DFT results

MS2 gives fcc lead a density of states N(E) averaged over approximately EF ± 0.2 eV of 0.489 states/eV per atom and an average vF of 14.49 10⁵ m/s.